Simulation summary

DFT (PBEsol) run on H/Si(001)-(2×1) (fully covered apart from the reacting sites), band of the bend of GeH bonded to Ge and two Si (2 modes per cell) at the reacting site after the step Ge2H6(g) → Ge2H5* + H* (at the two atoms of one dimer (bare Ge and bare Ge)), computational cell 2.4 nm² in area (remark: not checked against measurements; the product may have lower forms) finished: IR intensity per cell from the dynamic dipole normal to the surface = 0.5 km/mol
r²SCAN+rVV10 run on α-cristobalite SiO2(101) with 4.9 single silanols per nm², band of the O-H stretch of hydrogen-bonded OH bonded to Hf and Si (one mode per cell) at the reacting site before the step O-HfBr3* + H2S → O-HfBr2(SH)* + HBr (earlier: HfBr4 binds at O-H and loses Br as HBr), 1.6 nm² cell (remark: not checked against measurements) finished: IR intensity per cell from the dynamic dipole normal to the surface = 1.3 km/mol
DFT (PBEsol) run on hydroxyl-covered (0001) face of alpha-Al2O3 with 15.3 bridged OH groups/nm², band of the antisymmetric Mo-O stretch of O bonded to two Al and Mo (mixed with the skeletal bend at Al bonded to six O; one mode per cell) at the reacting site before the step O-H* + (O)2MoF4* → (O)3MoF3* + HF (earlier: MoF6 binds at O-H and loses F as HF, then the grafted group loses F as HF to another O-H), computational cell 1.4 nm² in area (remark: not checked against measurements; less sure, as it couples to atoms that were held; rough, from few k-points) finished: per-cell infrared absorption intensity summed over x and y in the surface plane = 890 km/mol
rev-vdW-DF2 run on (0001) surface of β-Si3N4 bearing 6.0 NH2 and 6.0 NH per square nanometer, band of the wag of NH2 bonded to two Si (mixed with the twist of NH2 bonded to two Si; one mode per cell) at the reacting site before the step N-MoCl4* + NH3 → N-MoCl3(NH2)* + HCl (earlier: MoCl5 binds at N-H and loses Cl as HCl; one surface proton had also moved), computational cell 1.5 nm² in area (remark: not checked against measurements) finished: IR intensity per cell from the dynamic dipole normal to the surface = 11 km/mol